Simulation summary

InCuO (Pma2, no. 28) was studied in optB88-vdW (remark: doubtful: it relaxed to a cell whose proportions differ from the given one's by over 8%), where its density of states within about 0.4 eV of the Fermi level equals 0.259 states/eV per atom.

Within AM05, AlB6N4As3 (Cm) is found to have a volume of 9.4 Å³ per atom.

La₃TiAl₂O₉ (P4/mmm, no. 123) was studied in DFT-PBE, where its formation energy equals -3.25 eV per atom.

Within RPBE, TaSi₅C₆ (P3m1, no. 156) (biaxial ε∥ = +3%, (0001) plane) is found to have a density of states within about 0.4 eV of the Fermi level of 0.163 states/eV per atom.